First-principles data

Q: What does r²SCAN on r²SCAN+rVV10 geometries give for a free-standing (001) film of 6 cation layers cut from polar orthorhombic (Pca21) HfO2 (polar axis c, 1×2 cell, with 2 × (OH⁻ added on the positive face and H⁺ added on the negative face), doped with 2 Al for Hf and 1 O vacancy per 52 Å² cell, dopants in the outermost cation layer at the polarization's positive face) (remark: not checked against measurements; includes a lasting rearrangement of the host)?
A: The dissolution energy of α-Al₂O₃ in the host, with monoclinic HfO₂ expelled is 0.253 eV per Al.